{"formula": "orthorhombic Li10Ti2Si3O15", "sg": "Cmc2_1", "xc": "r²SCAN", "theoretical density [g cm⁻³]": 2.64, "E_compound − E_competing phases [meV/atom]": 36, "cohesive energy Ec [eV/atom]": 5.48}
{"formula": "monoclinic LiBePdBr5", "sg": "Pm", "xc": "r2SCAN+rVV10", "theoretical density [g cm⁻³]": 4.33, "E_compound − E_competing phases [meV/atom]": 38, "cohesive energy Ec [eV/atom]": 3.15}
{"formula": "Th3B2C3", "sg": "P2/m", "lab value": "density 9.94 g/cm³ (from unit cell)", "xc": "r²SCAN", "theoretical density [g cm⁻³]": 9.66, "E_compound − E_competing phases [meV/atom]": 3, "cohesive energy Ec [eV/atom]": 7.17, "total DOS at the Fermi energy [per eV per atom]": 0.30}
{"formula": "monoclinic RbBr2", "sg": "C2/m", "xc": "r2SCAN+rVV10", "theoretical density [g cm⁻³]": 3.88, "E_compound − E_competing phases [meV/atom]": 48, "cohesive energy Ec [eV/atom]": 2.59}
{"formula": "SrRu2P2", "sg": "I4/mmm", "xc": "r²SCAN", "theoretical density [g cm⁻³]": 6.34, "E_compound − E_competing phases [meV/atom]": -222, "cohesive energy Ec [eV/atom]": 5.28, "total DOS at the Fermi energy [per eV per atom]": 0.31}
{"formula": "orthorhombic Tl2PdBr2Cl2", "sg": "Cmmm", "xc": "r2SCAN+rVV10", "theoretical density [g cm⁻³]": 5.68, "E_compound − E_competing phases [meV/atom]": 10, "cohesive energy Ec [eV/atom]": 2.97}
{"formula": "monoclinic Na2H(OH)", "sg": "Cm", "xc": "GGA-PBEsol", "theoretical density [g cm⁻³]": 1.77}
{"formula": "WMoO6", "sg": "R3", "xc": "r2SCAN+rVV10", "theoretical density [g cm⁻³]": 6.07, "E_compound − E_competing phases [meV/atom]": 20, "cohesive energy Ec [eV/atom]": 6.13}
{"formula": "CsCl-type caesium iodide", "sg": "Pm-3m", "lab value": "density 4.51 g/cm³ (CsCl type), cohesive energy 534 kJ/mol, or 2.77 eV per atom (heats of formation)", "xc": "r2SCAN+rVV10", "theoretical density [g cm⁻³]": 4.62, "E_compound − E_competing phases [meV/atom]": -305, "cohesive energy Ec [eV/atom]": 2.92}
{"formula": "orthorhombic Rh2IrZnAl2", "sg": "Amm2", "xc": "r²SCAN", "theoretical density [g cm⁻³]": 10.79, "E_compound − E_competing phases [meV/atom]": 18, "cohesive energy Ec [eV/atom]": 5.37, "total DOS at the Fermi energy [per eV per atom]": 0.20}
{"formula": "dilithium tungstate-I", "xc": "r²SCAN", "theoretical density [g cm⁻³]": 4.60, "E_compound − E_competing phases [meV/atom]": -33, "cohesive energy Ec [eV/atom]": 5.63}
{"formula": "monoclinic K2TeOF4", "sg": "C2/c", "xc": "r²SCAN", "theoretical density [g cm⁻³]": 3.49, "cohesive energy Ec [eV/atom]": 3.75}
{"formula": "monoclinic KHfF5", "sg": "C2/c", "xc": "r²SCAN", "theoretical density [g cm⁻³]": 4.56, "E_compound − E_competing phases [meV/atom]": 16, "cohesive energy Ec [eV/atom]": 5.50}
{"formula": "cubic LuAuSn", "sg": "F-43m", "xc": "r²SCAN", "theoretical density [g cm⁻³]": 11.32, "E_compound − E_competing phases [meV/atom]": -163, "cohesive energy Ec [eV/atom]": 4.55}
{"formula": "orthorhombic MgPtGe", "sg": "Pnma", "case": "nonmagnetic calculation", "xc": "r²SCAN", "theoretical density [g cm⁻³]": 9.51, "cohesive energy Ec [eV/atom]": 4.40, "total DOS at the Fermi energy [per eV per atom]": 0.289}
{"formula": "NaIrH3", "sg": "Pm-3m", "xc": "GGA-PBEsol", "theoretical density [g cm⁻³]": 8.25, "total DOS at the Fermi energy [per eV per atom]": 0.14}